cubic monocalcium silicate perovskite by r2SCAN0 -> enthalpy of formation -3.14 eV atom⁻¹ [measured: CaSiO3 (β, wollastonite, triclinic, P-1): formation enthalpy -1583 kJ/mol (298 K)]